{"formula": "FePt₄Ni₄", "sg": "#139", "xc": "PBEsol", "elastic constant C13 [GPa]": 199.9, "elastic constant C33 [GPa]": 342.1, "elastic constant C44 [GPa]": 145.3, "highest spin moment of any atom [μ_B]": 3.008, "Hill-averaged Poisson ratio": 0.315, "polycrystalline longitudinal sound velocity [km/s]": 4.987}
{"formula": "ordered Sn₀.₂₅Ge₀.₇₅", "sg": "#5", "xc": "r2SCAN", "E_form [eV atom⁻¹]": 0.0}